Calculated properties

Compound  Space group  Functional  Elastic Debye temperature θ_D [K]
Y3CuO  Cmcm, no. 63  PBEsol  331.0
InGa6P3NSb3  Cm, no. 8  PET-OMat-S (machine-learned potential)  295.2
La2ScInO6  P21/c, no. 14  PBEsol  454.5
TaPt2Si3  Pmc21, no. 26  PBEsol  381.1
MgS  Cmc21, no. 36  PBEsol  347.9
ordered W1.5Mo1.5Al  Pmm2, no. 25  HSE06  463.8
BaSrNi2Pb6  Amm2, no. 38  PET-OMat-S (machine-learned potential)  141.0
Ti4TlIn3Sn4  Cm  PET-OMat-S (machine-learned potential)  259.4